Computed values

According to HSE06, Ti_i in germanium (Ge) (at the measured lattice, charge +1, spin 3/2, about Td symmetry, nucleus: Ge with 4 Ge at 2.45 Å, 6.33 Å from the atom with the most spin, mean of 24 alike) (remark: the isotropic part lacks core polarization) has an isotropic ⁷³Ge hyperfine constant of -0.74 MHz and a b(⁷³Ge) (hyperfine tensor with A∥ = a + 2b) of -0.05 MHz. According to DD-PBE0 on HSE06 geometries, Zn_Ge in rutile germanium oxide (space group P4_2/mnm) (charge 0, spin 1, about Cs symmetry, nucleus: Ge with 6 O at 1.82 to 1.95 Å, 1.95 Å from the atom with the most spin) (remark: the isotropic part lacks core polarization) has an isotropic ⁷³Ge hyperfine constant of 6.59 MHz and a b(⁷³Ge) (hyperfine tensor with A∥ = a + 2b) of -0.15 MHz. According to r2SCAN on HSE06 geometries, Fe_Si in zinc-blende Si0.5Ge0.5 (space group F-43m) (an ordered alloy, charge 0, spin 2, about C3v symmetry, nucleus: Ge with 3 Si at 2.39 to 2.40 Å and 1 Fe at 2.47 Å, 2.47 Å from the atom with the most spin) (remark: a mean over unlike nuclei or directions; the isotropic part lacks core polarization) has an isotropic ⁷³Ge hyperfine constant of -0.30 MHz and a b(⁷³Ge) (hyperfine tensor with A∥ = a + 2b) of 0.84 MHz.